First-principles data

When an oxygen interstitial in Y-247 (Ba4Y2Cu7O14) is calculated with r2SCAN, the binding energy of one added O atom is 1.02 eV, the volume that one added O atom takes up is -1.3 Å³, the change of the cell's net moment with one O atom added is -0.27 μB and the size of the change of volume on adding one O atom is 1.3 Å³.
When an interstitial oxygen atom in Hf5Ga3 (space group P63/mcm) is calculated with r2SCAN, the binding energy of one added O atom is 5.71 eV, the volume that one added O atom takes up is -3.6 Å³ and the change of the cell's net moment with one O atom added is -1.39 μB.
When interstitial O in Zr3Hg (space group Pm-3n) is calculated with r2SCAN, the binding energy of one added O atom is 4.81 eV, the volume that one added O atom takes up is 10.5 Å³ and the change of the cell's net moment with one O atom added is 0.00 μB.
When an interstitial oxygen atom in Zr3Zn (space group Pm-3n) is calculated with r2SCAN, the binding energy of one added O atom is 4.68 eV, the volume that one added O atom takes up is 11.8 Å³ and the change of the cell's net moment with one O atom added is 0.00 μB.
We ran r2SCAN on an oxygen interstitial in Cs11Sb3O13 (space group P-1) and found that its binding energy of one added O atom is 1.17 eV, its volume that one added O atom takes up is 13.4 Å³ and its change of the cell's net moment with one O atom added is 0.00 μB.
We ran r2SCAN on an oxygen interstitial in Sr5Nb2O10 (space group C2) and found that its binding energy of one added O atom is 0.59 eV, its volume that one added O atom takes up is 3.5 Å³ and its change of the cell's net moment with one O atom added is 0.00 μB.
When an interstitial oxygen atom in Hf13TaAs14 (space group P63) is calculated with r2SCAN, the binding energy of one added O atom is 2.23 eV, the volume that one added O atom takes up is 11.1 Å³ and the change of the cell's net moment with one O atom added is 0.00 μB.
When an oxygen interstitial in Ba5Sn2O9 (space group C2) is calculated with r2SCAN, the binding energy of one added O atom is 0.71 eV, the volume that one added O atom takes up is 5.7 Å³ and the change of the cell's net moment with one O atom added is 0.00 μB.
When an interstitial oxygen atom in Zr3Pt (space group Pm-3n) is calculated with r2SCAN, the binding energy of one added O atom is 4.61 eV, the volume that one added O atom takes up is 12.5 Å³ and the change of the cell's net moment with one O atom added is 0.00 μB.
When interstitial O in TiIrGe (space group Pnma) is calculated with r2SCAN, the binding energy of one added O atom is 1.79 eV, the volume that one added O atom takes up is 8.8 Å³ and the change of the cell's net moment with one O atom added is 0.00 μB.
When an interstitial oxygen atom in Nb2Al (space group P42/mnm) is calculated with r2SCAN, the binding energy of one added O atom is 3.16 eV, the volume that one added O atom takes up is 7.9 Å³ and the change of the cell's net moment with one O atom added is 0.00 μB.
We ran r2SCAN on an oxygen interstitial in tetragonal Ba2YCu3O6 and found that its binding energy of one added O atom is 1.65 eV, its volume that one added O atom takes up is 5.5 Å³, its change of the cell's net moment with one O atom added is 0.56 μB and its size of the change of volume on adding one O atom is 5.5 Å³.
We ran r2SCAN on an interstitial oxygen atom in Nb3Ga2 (space group P4/mbm) and found that its binding energy of one added O atom is 2.93 eV, its volume that one added O atom takes up is 6.7 Å³ and its change of the cell's net moment with one O atom added is 0.00 μB.
We ran r²SCAN+U on an oxygen interstitial in BaSr2Fe2O6 (space group I4/mmm) and found that its binding energy of one added O atom is 0.83 eV, its volume that one added O atom takes up is -2.8 Å³, its change of the cell's net moment with one O atom added is 0.00 μB and its size of the change of volume on adding one O atom is 2.8 Å³.
When an interstitial oxygen atom in kappa-phase Hf9Os4B is calculated with r2SCAN, the binding energy of one added O atom is 5.99 eV, the volume that one added O atom takes up is -0.3 Å³ and the change of the cell's net moment with one O atom added is 0.00 μB.
We ran r2SCAN on an oxygen interstitial in NaSr3SbO6 (space group R-3c) and found that its binding energy of one added O atom is -0.92 eV, its volume that one added O atom takes up is 12.1 Å³ and its change of the cell's net moment with one O atom added is 0.00 μB.
We ran r2SCAN on an interstitial oxygen atom in Ti3InB (space group Pm-3m) and found that its binding energy of one added O atom is 3.91 eV, its volume that one added O atom takes up is 3.9 Å³ and its change of the cell's net moment with one O atom added is 0.00 μB.
When interstitial O in Nb5MoSb2 (space group P42/nnm) is calculated with r2SCAN, the binding energy of one added O atom is 1.90 eV and the volume that one added O atom takes up is 11.4 Å³.
We ran r²SCAN+U on an oxygen interstitial in Ba3Fe2O6 (space group I4/mmm) and found that its binding energy of one added O atom is 0.64 eV, its volume that one added O atom takes up is 1.7 Å³, its change of the cell's net moment with one O atom added is 0.00 μB and its size of the change of volume on adding one O atom is 1.7 Å³.
We ran r2SCAN on an interstitial oxygen atom in cubic Laves phase NbCo2 (remark: in a cell of 12 atoms) and found that its binding energy of one added O atom is 1.88 eV and its volume that one added O atom takes up is 9.7 Å³.
We ran r²SCAN+U on an oxygen interstitial in Sr2Mn2O5 (space group Pbam) and found that its binding energy of one added O atom is 1.39 eV, its volume that one added O atom takes up is -0.5 Å³, its change of the cell's net moment with one O atom added is 0.00 μB and its size of the change of volume on adding one O atom is 0.5 Å³.
We ran r2SCAN on an interstitial oxygen atom in TiGe (space group Pnma) and found that its binding energy of one added O atom is 1.64 eV, its volume that one added O atom takes up is 9.5 Å³ and its change of the cell's net moment with one O atom added is 0.00 μB.
We ran r2SCAN on an oxygen interstitial in Ba6Sr4V6O25 (space group P3) and found that its binding energy of one added O atom is 1.05 eV, its volume that one added O atom takes up is 0.0 Å³ and its change of the cell's net moment with one O atom added is 0.00 μB.
When an oxygen interstitial in Cs16W7O29 (space group Pm) is calculated with r2SCAN, the binding energy of one added O atom is 1.22 eV, the volume that one added O atom takes up is 4.3 Å³ and the change of the cell's net moment with one O atom added is 0.00 μB.